{"formula": "defect chalcopyrite CdAl2Te4", "xc": "the study of doping limits (r²SCAN, against HSE06's band edges)", "n-type doping limit below the conduction-band bottom [eV]": 0.43, "p-type doping limit above the valence-band top [eV]": 0.49, "higher doping limit [eV]": 0.49}
{"formula": "Sc2In", "sg": "P63/mmc, no. 194", "xc": "r2SCAN", "bulk modulus [GPa]": 71}
{"formula": "HfTa2Se6", "sg": "C2/m, no. 12", "xc": "r²SCAN+D4", "exfoliation energy [meV/Å²]": 17.7, "exfoliation energy without the dispersion term [meV/Å²]": 5.74}
{"formula": "CaAg2Te2", "sg": "Pnma, no. 62", "xc": "r²SCAN+rVV10", "formation energy [eV/atom]": -0.71}
{"formula": "MgPTe3", "sg": "C2/m, no. 12", "xc": "r²SCAN+rVV10", "shear modulus [GPa]": 14, "Young's modulus [GPa]": 36}
{"formula": "Dy2Mo3O12", "sg": "P-421m, no. 113", "case": "(0 0 1) facet, slab: large", "xc": "the study of adsorption in HSE06+D4 (starting from r²SCAN's structures)", "adsorption energy of OH by HSE06+D4 [eV]": 2.12}
{"formula": "Sr4PdBi8", "sg": "Pmm2, no. 25", "xc": "r²SCAN+rVV10", "density [g/cm³]": 8.51, "energy above competing phases [meV/atom]": 26, "cohesive energy [eV/atom]": 3.19, "states at Fermi level [per eV per atom]": 0.35}
{"formula": "CsNa5Te3", "sg": "Cmcm", "xc": "r²SCAN+rVV10", "density [g/cm³]": 3.49, "energy above competing phases [meV/atom]": 28, "cohesive energy [eV/atom]": 2.67}
{"formula": "dmitryivanovite (CaAl2O4)", "case": "(1 0 0) facet", "xc": "r2SCAN", "surface energy [J/m2]": 1.35}
{"formula": "Os3PtAl4", "sg": "P4/mmm, no. 123", "xc": "r2SCAN", "formation energy [eV/atom]": -0.63}
{"formula": "Nd63W", "sg": "Fm-3m, no. 225", "xc": "r2SCAN", "remark": "4f levels left out", "calculated band gap [eV]": 0.00}
{"formula": "cubic Mg2Si", "case": "Na in an interstitial position (Na_i)", "xc": "the study of a defect (r²SCAN, against HSE06's band edges)", "defect's formation energy in mid-gap, under the growth that favours it [eV]": 0.47, "interstitial's formation energy in mid-gap, from its element [eV]": 0.47}
{"formula": "YCuTeSe", "sg": "P21/c", "case": "(10-2) surface", "xc": "r²SCAN+rVV10", "surface energy [J/m2]": 0.62}
{"formula": "Ho5In2Te2", "sg": "Cmce, no. 64", "xc": "r2SCAN", "shear modulus [GPa]": 33, "Young's modulus [GPa]": 85}
{"formula": "Sr2CaWO6", "sg": "Pmmn", "xc": "derived from a search for surface states (r²SCAN)", "remark": "the crystal distorts in a learned potential", "share of the crystal's semilocal gap that the face keeps [%]": 80}
{"formula": "orthorhombic CaVO3", "case": "(0 2 1) facet", "xc": "PBEsol", "work function [eV]": 4.39}